First-principles data

When CaBi4O9 in Cmc21 is calculated with DFT-r2SCAN, the hydrogenic donor ionization energy ED is 16.5 meV, the donor Bohr radius is 14.7 Å and the static permittivity εs in the screened Coulomb potential of a point charge is 29.8.
We ran DFT-r2SCAN on Ca2In2O5 in Ima2 and found that its hydrogenic donor ionization energy ED is 37.3 meV, its donor Bohr radius is 14.5 Å and its static permittivity εs in the screened Coulomb potential of a point charge is 13.2.
We ran DFT-r2SCAN on AgZnGaS3 in I-42d and found that its hydrogenic donor ionization energy ED is 33.7 meV, its donor Bohr radius is 23.7 Å and its static permittivity εs in the screened Coulomb potential of a point charge is 9.0.
When Ag2CdSiTe3Se in Cm is calculated with r2SCAN+rVV10, the hydrogenic donor ionization energy ED is 11.4 meV, the donor Bohr radius is 55.4 Å and the static permittivity εs in the screened Coulomb potential of a point charge is 11.4.
We ran DFT-r2SCAN on AgCd2GaS4 in I-42m and found that its hydrogenic donor ionization energy ED is 29.6 meV, its donor Bohr radius is 26.6 Å and its static permittivity εs in the screened Coulomb potential of a point charge is 9.1.
When SiTeS in C2/m is calculated with r2SCAN+rVV10, the hydrogenic donor ionization energy ED is 351.7 meV, the donor Bohr radius is 3.0 Å and the static permittivity εs in the screened Coulomb potential of a point charge is 6.4.
When ordered CdSe0.75S0.25 in Pmm2 is calculated with r2SCAN+rVV10, the hydrogenic donor ionization energy ED is 16.3 meV, the donor Bohr radius is 45.5 Å and the static permittivity εs in the screened Coulomb potential of a point charge is 9.7.
We ran DFT-r2SCAN on ordered Cd0.25Zn0.75Se in P-43m and found that its hydrogenic donor ionization energy ED is 18.0 meV, its donor Bohr radius is 40.9 Å and its static permittivity εs in the screened Coulomb potential of a point charge is 9.7.
When SrLaCuS3 in Pnma is calculated with DFT-r2SCAN, the hydrogenic donor ionization energy ED is 103.3 meV, the donor Bohr radius is 4.6 Å and the static permittivity εs in the screened Coulomb potential of a point charge is 15.6.
When MgHgSeS in R3m is calculated with r2SCAN+rVV10, the hydrogenic donor ionization energy ED is 10.2 meV, the donor Bohr radius is 57.6 Å and the static permittivity εs in the screened Coulomb potential of a point charge is 12.3.
We ran DFT-r2SCAN on Li2ZnSiS4 in I-4 and found that its hydrogenic donor ionization energy ED is 159.7 meV, its donor Bohr radius is 6.47 Å and its static permittivity εs in the screened Coulomb potential of a point charge is 7.1.
When LiZnP (lithium zinc phosphide) in F-43m is calculated with DFT-r2SCAN, the hydrogenic donor ionization energy ED is 24.7 meV, the donor Bohr radius is 20.3 Å and the static permittivity εs in the screened Coulomb potential of a point charge is 14.2.